Calculated properties

With mBEEF, we obtain for indium replacing vanadium in CV2 (space group P-3m1) (1-in-18 replacement) a mean density of states in a window of roughly ±0.4 eV centred on EF of 0.537 states/eV per atom.
Calculations on GaRuSr2 (space group R3m) with HSE yield a mean density of states in a window of roughly ±0.4 eV centred on EF of 0.575 states/eV per atom.